DFT results

Mg2IrAl [P63/mmc] by r2SCAN, from the optical spectrum → plasma energy of the free electrons 5.17 eV
Cs₃Bi [Fm3̄m, no. 225] by AMSET (on HSE06's bands) → mobility of electrons in the photodiode 108.5 cm²/(V s), mobility of holes in the photodiode 11.2 cm²/(V s)
BaPd₂Cd₉ [I4₁/amd, no. 141] by Meep, on r2SCAN → wire-grid extinction ratio at 365 nm 21.5 dB, wire-grid transmittance at 365 nm 67 %
Lu₂V₂O₇ [P1̄, no. 2], temperature: 300, mass of: Lu, mass: 114.8 by Boltzmann equation in r2SCAN+U, with Lu's mass set to 114.8 → mean width of the phonons, as a share of their frequency, at 300 K by the Boltzmann equation in r2SCAN+U, with one element's mass changed 1.80 %, share of the lattice thermal conductivity that is tunnelling between modes at 300 K by the Boltzmann equation in r2SCAN+U, with one element's mass changed 7.00 %, share of the heat-carrying phonons' scattering that is by four-phonon collisions at 300 K by the Boltzmann equation in r2SCAN+U, with one element's mass changed 5.0 %, free path beyond which half of the heat is carried at 300 K by the Boltzmann equation in r2SCAN+U, with one element's mass changed 46.5 nm
Sc₂SeS [P6₃/mmc, no. 194] by r²SCAN → energy of formation -2.02 eV per atom
Zn₂Ge₃O₈ [P4₃32, no. 212] by r2SCAN0 → electronic permittivity 3.34, lowest optical vibration at Γ 120 cm⁻¹, highest vibration at Γ, with the longitudinal shift 818 cm⁻¹
B27 HfB by PBEsol → density 12.39 g/cm³, energy above competing phases 33 meV/atom, states at Fermi level 0.42 per eV per atom [experiment: density 12.19 g/cm³ (orthorhombic, theoretical density)]
Cu₂CdSnSe₂S₂ [C2, no. 5] by HSE06 → calculated least direct gap 0.95 eV, calculated band gap with spin-orbit coupling 0.92 eV, density 5.21 g/cm³, energy above competing phases 3 meV/atom
SrTe₂ [I4/mcm, no. 140] by r²SCAN → bulk modulus 35 GPa
monoclinic AlNbO₄, temperature: 300, mass of: Nb, mass: 27.0 by Boltzmann equation in r2SCAN, with Nb's mass set to 27 → share of the lattice thermal conductivity that is tunnelling between modes at 300 K by the Boltzmann equation in r2SCAN, with one element's mass changed 3.08 %, share of the heat-carrying phonons' scattering that is by four-phonon collisions at 300 K by the Boltzmann equation in r2SCAN, with one element's mass changed 4.0 %, free path beyond which half of the heat is carried at 300 K by the Boltzmann equation in r2SCAN, with one element's mass changed 71.9 nm, lattice thermal conductivity along a at 300 K by the Boltzmann equation in r2SCAN, with one element's mass changed 16.51 W/(m K), lattice thermal conductivity along b at 300 K by the Boltzmann equation in r2SCAN, with one element's mass changed 20.41 W/(m K), lattice thermal conductivity along c at 300 K by the Boltzmann equation in r2SCAN, with one element's mass changed 19.07 W/(m K)
Ta₂Al₄C₅ [R3̄m, no. 166] by r2SCAN+rVV10 → net moment 0.00 μB per atom
KRh₂P₂ [I4/mmm, no. 139] by r²SCAN → bulk modulus 61 GPa